Computed values

According to HSE06@PBE, cristobalite-type AlPO4 [I-4] has a computed band-gap energy of 7.46 eV. Measurements on AlPO4 (phase not stated) find an optical gap of 8.1 eV. At the LAK level, tetragonal HfZrGe2O8 [I-4] ((001) plane strained biaxially by +2%) shows a computed band-gap energy of 4.47 eV.